Calculated properties

formula & case & method & remark & Schottky barrier for electrons Φ$_{Bn}$ (P away from the contact) [eV] & Φ$_{n}$ (P pointing toward the interface) [eV] & hole injection barrier at the electrode from which the polarization points away [eV] & p-type Schottky barrier with polarisation pointing towards the interface [eV] \\
\hline
short-circuited TiN(111)/Hf$_{0.5}$Zr$_{0.5}$O$_{2}$(001)/TiN(111) capacitor with a polar Pca2_1 film and Ti-terminated electrodes & 8 cation planes thick, ordered alloy, rock-salt TiN strained to fit the film, single domain, polarization counted from cubic fluorite, with Si in place of all the outermost cations at its top interface, polarized toward the top interface & HSE06 band edges on the r2SCAN+rVV10 line-up & this method missed its lab check; an interface reacted & 1.27 & 0.82 & 4.48 & 4.92 \\